compound  space group  system  method  volume per atom [Å³/atom]
tungsten digermanide  I4/mmm, No. 139  -  r2SCAN  15.1
CoNiHg2  P4/mmm  -  PBEsol  14.7
Fe6Sn3SiGe2  Immm, No. 71  -  AM05  12.9
W2AlC  P63/mmc  -  r2SCAN+SOC  13.1
K2TlAsCl6  R3, No. 146  (11-20) biaxial strain, ε = +1.6%  HSE06  32.9
Mg2SeTe  P4/mmm, No. 123  -  PBEsol  23.1
MoPt5  P2/m  -  PET-OMAD-S (machine-learned potential)  15.0
CsYIn2Cl6  R3, No. 146  -  MS1  37.5